Simulation summary

At the r²SCAN+rVV10 level, 1L-In2Se3-oct/1L-MoSe2 shows a binding energy of 15.4 meV/Å², a spacing of 3.46 Å and an interface dipole of 0.176 eV.
At the r²SCAN+rVV10 with HSE06 band edges level, a Ti3AlC2(0001) contact on hexagonal GaN(10-10) (remark: this method failed a lab check: a barrier's change between two metals on one substrate) shows an electron barrier of 0.774 eV and a hole barrier of 2.43 eV.
According to r²SCAN+rVV10, TiAl3(001) grown on ZrGeTe4(010) (remark: this method failed a lab check: work of separation) has a work of separation of 1.39 J/m².
According to r²SCAN+rVV10 with HSE06 band edges, a Ti3Al(0001) contact on LaOF(001) (remark: this method failed a lab check: a barrier's change between two metals on one substrate) has an electron barrier of 1.99 eV and a hole barrier of 4.41 eV.
According to r²SCAN+rVV10, ZrO2(110) (polar orthorhombic hafnia structure) with an Ir(111) overlayer has a spacing of 2.08 Å.
According to r²SCAN+rVV10 with HSE06 band edges, an Ag(111) contact on CuInTe2(110) (remark: this method failed a lab check: a barrier's change between two metals on one substrate) has an electron barrier of 0.312 eV and a hole barrier of 0.519 eV.
At the r²SCAN+rVV10 level, Nb(110) grown on CoAl2O4(110) (remark: this method failed a lab check: work of separation) shows a work of separation of 2.37 J/m².
According to r²SCAN+rVV10 with HSE06 band edges, P63/mmc MoS2(0001) on F-43m InAs(111)A has a valence offset (film less substrate) of -0.933 eV and a conduction offset (film less substrate) of 0.222 eV.
At the r²SCAN+rVV10 with HSE06 band edges level, CuGaSe2(110) covered by GdGaO3(001) (remark: 4f levels left out) shows a valence offset (film less substrate) of -2.81 eV and a conduction offset (film less substrate) of 1.65 eV.
According to r²SCAN+rVV10 with HSE06 band edges, P63/mmc Re(10-10) on I4/mmm La2O2Te(103) (remark: this method failed a lab check: a barrier's change between two metals on one substrate) has an electron barrier of 1.24 eV and a hole barrier of 1.38 eV.
At the r²SCAN+rVV10 level, KZnF3(110) grown on GaAs(110) shows a work of separation of 0.778 J/m², a shortest distance across of 2.05 Å and an interface dipole of -0.988 eV.
According to r²SCAN+rVV10 with HSE06 band edges, P4/nmm PaAs2(001) on Pm-3m ScF3(110), fit 2 (remark: this method failed a lab check: a barrier's change between two metals on one substrate) has an electron barrier of 2.00 eV and a hole barrier of 6.79 eV.
At the r²SCAN+rVV10 with HSE06 band edges level, a Mg(0001) contact on In2Si2O7(110) (remark: this method failed a lab check: a barrier's change between two metals on one substrate) shows an electron barrier of 0.223 eV and a hole barrier of 4.56 eV.
According to r²SCAN+rVV10 with HSE06 band edges, 1L-MoxW1−xS2 (x = 0.5)/1L-ZrSeS (remark: this method failed a lab check: barrier for holes) has a hole barrier from the lower sheet into the upper of -0.154 eV.
According to r²SCAN+rVV10, GaPO4(0001) grown on K2SiF6(111) has a work of separation of 0.360 J/m², a shortest distance across of 1.76 Å and an interface dipole of 1.46 eV.
At the r²SCAN+rVV10 with HSE06 band edges level, InGaAs2(100) [zincblende (110)] covered by SrSe(100) shows a valence offset (film less substrate) of -1.17 eV and a conduction offset (film less substrate) of 1.21 eV.